First-principles data

orthorhombic RhAgGeS4 (space group Imma), neutral antisite S on the Ge sublattice (SGe), 28-atom cell, from the pure elements | HSE (remark: doubtful: it includes the strain energy of another functional's geometry) | defect formation energy: 3.40 eV
ScAsTe (space group P4/nmm), neutral Te vacancy, 24-atom cell, from the pure elements | r²SCAN | defect formation energy: 1.41 eV
orthorhombic ZnCu2Y (space group Pnma), neutral antisite Y on the Cu sublattice (YCu) (9-fold site), 32-atom cell, from the pure elements | PET-OMat-S (machine-learned potential) | defect formation energy: 1.67 eV
monoclinic Sn2TiZr2Se10 (space group C2/m), neutral antisite Ti on the Zr sublattice (TiZr), 30-atom cell, from the pure elements | r2SCAN+rVV10 (remark: doubtful: it includes the strain energy of another functional's geometry) | defect formation energy: 0.84 eV